First-principles data

wurtzite AlN alloyed with Y at 33.3% of the cation sites, (0001) film with ε_xx = ε_yy = +2% in the film plane, one Al32Y16N48 SQS supercell, all dipoles reversed together via the layered hexagonal structure; LDA (remark: not checked against measurements); polarization switching barrier 201.6 meV per formula unit; energy of the polarization-reversed state with respect to the starting state, for a fixed dopant arrangement 0.8 meV per formula unit
wurtzite ZnO alloyed with Be at 8.33% of the cation sites, (0001)-oriented film at +3% biaxial strain, single Zn44Be4O48 special quasirandom structure, lowest unconstrained polarization-switching path found for 48 formula units; HSE06 on r²SCAN+rVV10 geometries (remark: not checked against measurements); polarization switching barrier 46.2 meV per formula unit
polar orthorhombic HfO2 (space group Pca2_1) with 12.5% of the cations replaced by Y and 6.25% by Mo, fully relaxed, one Hf26Y4Mo2O64 SQS, uniform switching through the tetragonal P4_2/nmc structure; HSE06 on r²SCAN+rVV10 geometries (remark: not checked against measurements; probably an upper bound); polarization switching barrier 26.7 meV per formula unit
beryllium-doped HfO2 in the polar Pca2_1 phase, Be on 3.12% of cation sites with compensating V_O on 1.56% of O sites, (111)-oriented film at -2% epitaxial strain, biaxial, one Hf31BeO63 special quasirandom structure, uniform switching in which polar layers become spacers and vice versa; GGA-PBEsol (remark: not checked against measurements); polarization switching barrier 48.7 meV per formula unit; energy of the polarization-reversed state with respect to the starting state, for a fixed dopant arrangement -5.1 meV per formula unit; half of the polarisation reversal 2P_s along the c-axis 51.8 μC cm⁻²
wurtzite GaN with Mg on 8.33% of the cation sites and Zr on 8.33% of the cation sites, (0001) film at +2% biaxial strain, one quasi-random Ga40Mg4Zr4N48 cell, lowest unconstrained path found for polarization reversal in 48 formula units; GGA-PBEsol (remark: not checked against measurements); polarization switching barrier 87.6 meV per formula unit
(Ca, Si)-codoped w-Al0.75Sc0.25N with Ca on 4.17% and Si on 4.17% of cation sites, fully relaxed, one Al32Sc12Si2Ca2N48 SQS, uniform switching through the layered hexagonal (P6_3/mmc) structure; HSE06 on r²SCAN+rVV10 geometries (remark: not checked against measurements); polarization switching barrier 136.4 meV per formula unit
lutetium-doped Hf0.5Zr0.5O2 in the polar Pca2_1 phase, Lu on 6.25% of cation sites with compensating V_O on 1.56% of O sites, uniform switching through the tetragonal structure, (001) film, ε_biax = -2%, one quasirandom Hf15Zr15Lu2O63 cell; r²SCAN+rVV10 (remark: not checked against measurements); polarization switching barrier 45.1 meV per formula unit; energy of the polarization-reversed state with respect to the starting state, for a fixed dopant arrangement 12.2 meV per formula unit; half of the polarisation reversal 2P_s along the c-axis 55.0 μC cm⁻²
polar orthorhombic ZrO2 (space group Pca2_1) with 3.12% of the cations replaced by Ca and 6.25% by Nb, zero pressure, single Zr29Nb2CaO64 SQS realization, uniform (no nucleation or domain walls) switching via Pbcm with through-plane O displacement past the cations; GGA-PBEsol (remark: not checked against measurements); polarization switching barrier 129.2 meV per formula unit; energy of the polarization-reversed state with respect to the starting state, for a fixed dopant arrangement -0.3 meV per formula unit; half of the polarisation reversal 2P_s along the c-axis 66.2 μC cm⁻²
Y–Ti co-doped polar o-phase HfO2 (Pca2_1) with Y on 12.5% and Ti on 6.25% of cation sites, compensated by vacancies on 3.12% of O sites, 0 GPa, one Hf26Y4Ti2O62 quasirandom supercell, lowest of the unconstrained ferroelectric switching paths found, 32 formula units; r²SCAN+rVV10 (remark: not checked against measurements; the polar phase is strongly distorted); polarization switching barrier 54.8 meV per formula unit
polar orthorhombic (Pca21) HfO2 with La on 6.25% of the cation sites and compensating vacancies on 1.56% of the O sites, (111) film at 0% biaxial strain, one quasi-random Hf30La2O63 cell, uniform polarization reversal with oxygen crossing the cation planes, through Pbcm; r²SCAN (remark: not checked against measurements); polarization switching barrier 164.4 meV per formula unit; energy of the polarization-reversed state with respect to the starting state, for a fixed dopant arrangement 6.2 meV per formula unit; half of the polarisation reversal 2P_s along the c-axis 67.7 μC cm⁻²
(Ca, Ge)-codoped w-AlN with Ca on 16.7% and Ge on 16.7% of cation sites, 0 GPa, one Al32Ca8Ge8N48 quasirandom supercell, lowest of the unconstrained ferroelectric switching paths found, 48 formula units; LDA (remark: not checked against measurements); polarization switching barrier 60.8 meV per formula unit
(In, Y)-codoped w-AlN with In on 8.33% and Y on 8.33% of cation sites, 0 GPa, one Al40In4Y4N48 quasirandom supercell, lowest of the unconstrained ferroelectric switching paths found, 48 formula units; GGA-PBEsol (remark: not checked against measurements); polarization switching barrier 80.2 meV per formula unit
polar orthorhombic HfO2 (space group Pca2_1) with 3.12% of the cations replaced by Si and 3.12% by Ti, 0 GPa, one Hf30SiTiO64 quasirandom supercell, lowest of the unconstrained ferroelectric switching paths found, 32 formula units; HSE06 on r²SCAN+rVV10 geometries (remark: not checked against measurements); polarization switching barrier 26.7 meV per formula unit
terbium-doped Hf0.5Zr0.5O2 in the polar Pca2_1 phase, Tb on 18.8% of cation sites with compensating V_O on 4.69% of O sites, zero pressure, single Hf13Zr13Tb6O61 SQS realization, uniform (no nucleation or domain walls) switching via Pbcm with through-plane O displacement past the cations; r²SCAN (remark: not checked against measurements; the polar phase is strongly distorted; a more distorted form of the stress-free polar phase is lower); polarization switching barrier 132.4 meV per formula unit; energy of the polarization-reversed state with respect to the starting state, for a fixed dopant arrangement 39.2 meV per formula unit; half of the polarisation reversal 2P_s along the c-axis 71.9 μC cm⁻²
(Sr, Ge)-codoped w-GaN with Sr on 8.33% and Ge on 8.33% of cation sites, fully relaxed, one Ga40Sr4Ge4N48 SQS, uniform switching through the layered hexagonal (P6_3/mmc) structure; GGA-PBEsol (remark: not checked against measurements); polarization switching barrier 422.3 meV per formula unit; energy of the polarization-reversed state with respect to the starting state, for a fixed dopant arrangement 3.5 meV per formula unit; half of the polarisation reversal 2P_s along the c-axis 129.2 μC cm⁻²
indium-doped ZrO2 in the polar Pca2_1 phase, In on 6.25% of cation sites with compensating V_O on 1.56% of O sites, uniform switching through the tetragonal structure, (001) film, ε_biax = -2%, one quasirandom Zr30In2O63 cell; LDA (remark: not checked against measurements); polarization switching barrier 23.6 meV per formula unit; energy of the polarization-reversed state with respect to the starting state, for a fixed dopant arrangement -0.4 meV per formula unit; half of the polarisation reversal 2P_s along the c-axis 56.6 μC cm⁻²
(Sr, Sn)-codoped w-AlN with Sr on 25% and Sn on 25% of cation sites, fully relaxed, one Al24Sr12Sn12N48 SQS, uniform switching through the layered hexagonal (P6_3/mmc) structure; HSE06 on r²SCAN+rVV10 geometries (remark: not checked against measurements); polarization switching barrier 284.4 meV per formula unit
Al-doped wurtzite Zn0.67Mg0.33O with Al on 4.17% of cation sites and charge-compensating vacancies on 2.08% of cation sites, 0 GPa, one Zn29Mg16Al2O48 quasirandom supercell, lowest of the unconstrained ferroelectric switching paths found, 48 formula units; HSE06 on r²SCAN+rVV10 geometries (remark: not checked against measurements); polarization switching barrier 52.2 meV per formula unit
polar orthorhombic (Pca21) Hf0.25Zr0.75O2 with Ti on 6.25% of the cation sites, stress-free, one quasi-random Zr23Hf7Ti2O64 cell, uniform polarization reversal with oxygen crossing the cation planes, through Pbcm; r²SCAN+rVV10 (remark: not checked against measurements); polarization switching barrier 125.9 meV per formula unit; energy of the polarization-reversed state with respect to the starting state, for a fixed dopant arrangement 0.3 meV per formula unit; half of the polarisation reversal 2P_s along the c-axis 68.4 μC cm⁻²
HfO2 (Pca2₁) doped with Ti at 12.5% of the cation sublattice, Hf28Ti4O64 SQS (one configuration), (001) film strained biaxially by +2%, collective polarization reversal, anions crossing the cation planes, Pbcm-mediated; LDA (remark: not checked against measurements); polarization switching barrier 139.6 meV per formula unit; energy of the polarization-reversed state with respect to the starting state, for a fixed dopant arrangement 0.5 meV per formula unit; half of the polarisation reversal 2P_s along the c-axis 73.1 μC cm⁻²
wurtzite Zn0.67Mg0.33O with Se on 2.08% of the anion sites, stress-free, one quasi-random Zn32Mg16O47Se cell, lowest unconstrained path found for polarization reversal in 48 formula units; GGA-PBEsol (remark: not checked against measurements); polarization switching barrier 55.6 meV per formula unit
polar orthorhombic (Pca21) HfO2 with Gd on 6.25% of the cation sites and F on 3.12% of the anion sites, 0 GPa, one Hf30Gd2O62F2 quasirandom supercell, lowest of the unconstrained ferroelectric switching paths found, 32 formula units; LDA (remark: not checked against measurements); polarization switching barrier 54.6 meV per formula unit
polar orthorhombic Hf0.5Zr0.5O2 (space group Pca2_1) with 6.25% of the cations replaced by Al and 6.25% by Ta, (001)-oriented film at -2% epitaxial strain, biaxial, one Hf14Zr14Al2Ta2O64 special quasirandom structure, uniform switching in which polar layers become spacers and vice versa; GGA-PBEsol (remark: not checked against measurements); polarization switching barrier 62.9 meV per formula unit; energy of the polarization-reversed state with respect to the starting state, for a fixed dopant arrangement 9.0 meV per formula unit; half of the polarisation reversal 2P_s along the c-axis 57.1 μC cm⁻²
strontium-doped Hf0.5Zr0.5O2 in the polar Pca2_1 phase, Sr on 3.12% of cation sites with compensating V_O on 1.56% of O sites, Zr16Hf15SrO63 SQS (one configuration), (001) film strained biaxially by 0%, collective polarization reversal, anions crossing the cation planes, Pbcm-mediated; r²SCAN+rVV10 (remark: not checked against measurements); polarization switching barrier 148.0 meV per formula unit; energy of the polarization-reversed state with respect to the starting state, for a fixed dopant arrangement 0.8 meV per formula unit; half of the polarisation reversal 2P_s along the c-axis 65.1 μC cm⁻²
(Be, Si)-codoped w-GaN with Be on 12.5% and Si on 12.5% of cation sites, 0 GPa, one Ga36Be6Si6N48 quasirandom supercell, lowest of the unconstrained ferroelectric switching paths found, 48 formula units; LDA (remark: not checked against measurements); polarization switching barrier 100.2 meV per formula unit
yttrium-doped HfO2 in the polar Pca2_1 phase, Y on 12.5% of cation sites with compensating V_O on 3.12% of O sites, (001)-oriented film at 0% epitaxial strain, biaxial, one Hf28Y4O62 special quasirandom structure, uniform switching in which polar layers become spacers and vice versa; HSE06 on r²SCAN+rVV10 geometries (remark: not checked against measurements); polarization switching barrier 47.7 meV per formula unit
wurtzite GaN alloyed with In at 16.7% of the cation sites, (0001)-oriented film at +3% biaxial strain, single Ga40In8N48 special quasirandom structure, lowest unconstrained polarization-switching path found for 48 formula units; r²SCAN (remark: not checked against measurements); polarization switching barrier 96.0 meV per formula unit
erbium-doped ZrO2 in the polar Pca2_1 phase, Er on 6.25% of cation sites with compensating V_O on 1.56% of O sites, (001)-oriented film at -2% epitaxial strain, biaxial, one Zr30Er2O63 special quasirandom structure, uniform switching in which polar layers become spacers and vice versa; LDA (remark: not checked against measurements); polarization switching barrier 30.0 meV per formula unit; energy of the polarization-reversed state with respect to the starting state, for a fixed dopant arrangement 21.2 meV per formula unit; half of the polarisation reversal 2P_s along the c-axis 54.0 μC cm⁻²
polar orthorhombic Hf0.5Zr0.5O2 (space group Pca2_1) with 3.12% of the cations replaced by Ca and 6.25% by Ta, fully relaxed, one Zr15Hf14Ta2CaO64 SQS, uniform switching through the tetragonal P4_2/nmc structure; LDA (remark: not checked against measurements); polarization switching barrier 51.6 meV per formula unit; energy of the polarization-reversed state with respect to the starting state, for a fixed dopant arrangement -3.8 meV per formula unit; half of the polarisation reversal 2P_s along the c-axis 57.0 μC cm⁻²
terbium-doped HfO2 in the polar Pca2_1 phase, Tb on 12.5% of cation sites with compensating V_O on 3.12% of O sites, unstressed, a single quasi-random Hf28Tb4O62 supercell, uniform P reversal in which polar and spacer layers trade places; HSE06 on r²SCAN+rVV10 geometries (remark: not checked against measurements); polarization switching barrier 46.9 meV per formula unit
wurtzite Al0.67Sc0.33N with P on 2.08% of the anion sites, stress-free, one quasi-random Al32Sc16PN47 cell, uniform polarization reversal through the layered hexagonal structure; HSE06 on r²SCAN+rVV10 geometries (remark: not checked against measurements); polarization switching barrier 115.8 meV per formula unit
(Ga, Gd)-codoped w-AlN with Ga on 16.7% and Gd on 16.7% of cation sites, 0 GPa, one Al32Ga8Gd8N48 quasirandom supercell, lowest of the unconstrained ferroelectric switching paths found, 48 formula units; r²SCAN (remark: not checked against measurements); polarization switching barrier 65.6 meV per formula unit